Compound  Space group  Case  Functional  Result
ZrBaGe<sub>3</sub>O<sub>9</sub>  P-6c2  -  r2SCAN  Froehlich coupling parameter of the electron polaron 2.73; electron polaron binding energy E<sub>p</sub> 149 meV; conduction-band polaron mass 0.86 mₑ; Fröhlich electron-phonon coupling parameter for holes 9.00; average ħω_LO 53 meV
barium lutetium bismuth oxide Ba<sub>2</sub>LuBiO<sub>6</sub>  R-3  electrons in the conduction band  HSE06+SOC  thermopower at 900 K for a doping level of 1e+18 cm⁻³ -537 uV/K; thermopower at 900 K for a doping level of 1e+19 cm⁻³ -342 uV/K; thermopower at 900 K for a doping level of 1e+20 cm⁻³ -181 uV/K; thermopower at 900 K for a doping level of 1e+21 cm⁻³ -94 uV/K